First-principles data

According to DFT-PBE, monoclinic KAg₂InSb₂ (P2₁/m, #11) has a formation energy from the elements of -0.1 eV/atom.
According to r2SCAN+rVV10, Sr2CuTeO6 (I4/m) has a formation energy from the elements of -2.1 eV/atom.
At the r2SCAN+rVV10 level, monoclinic NaPdI₃ (P2/m, #10) shows a formation energy from the elements of -0.6 eV/atom.
At the rev-vdW-DF2 level, trigonal Zr₂BrCl (P3m1, #156) shows a formation energy from the elements of -1.2 eV/atom.
At the DFT-r2SCAN level, V2MoO8 (C2) shows a mass density of 3.11 g/cm³, an energy above the lowest-energy combination of other phases of 45 meV per atom and a cohesive energy of 5.71 eV/atom.
At the r2SCAN+rVV10 level, MnOF2 (Cmc21) (remark: the magnetic order is undecided) shows a largest atom-resolved magnetic moment of 2.36 Bohr magnetons, a μ_0M_s of 0.82 T and a magnetic energy difference ΔE = E_other − EFM (lowest-energy other order) of 0.0 meV per magnetic atom.
At the DFT-r2SCAN level, NaMgZr2F11 (Cm) shows an atomic volume of 14 Å3/atom.
According to r2SCAN, on the structure from r2SCAN, orthorhombic KCu₂VS₄ (Ama2, #40) has a high-frequency dielectric constant calculated with r2SCAN of 5.59.